DFT results

According to DFT (PBEsol), Ru segregated to the coincidence interface between Rh(111) and TiN(001) (interfacial solute density of one atom per 1.00 nm², 16:11 surface cells in coincidence at 4.3°, TiN side strained by 2.4% and -0.8%) (remark: not checked against measurements; an idealized interface, with no sites tried inside the TiN) has a minimum segregation energy over all sites, relative to a substitutional site in bulk Rh (negative if bound) of -0.01 eV.
At the DFT (r2SCAN) level, Ge segregated at the Σ5 (210)[001] symmetric tilt grain boundary in fcc Rh (substitutional at the most open Rh site, one solute per 0.81 nm²) (remark: this method missed its lab check) shows a solute binding energy relative to a substitutional site in bulk Rh, negative if bound of 0.06 eV.
According to DFT (r2SCAN), molybdenum at the coincidence-lattice interface of rhodium (111) with the nitrogen-terminated (0001) face of WC-type TaN (most open Rh site substituted (one solute per 1.00 nm²), 16:13 commensurate cells, misorientation 13.9°, TaN strains 1.5% and 1.5%) (remark: not checked against measurements; an idealized interface, with no sites tried inside the TaN) has a solute binding energy relative to a substitutional site in bulk Rh, negative if bound of -0.12 eV.